Simulation summary

Task: estimate the r2SCAN meta-GGA result for Ba on Hf's site next to interstitial H in monoclinic HfO2 [P21/c].
Answer: metastable (0/-1) defect level above the top of the valence band 0.71 eV and metastable (-2/-3) defect level above the top of the valence band 2.29 eV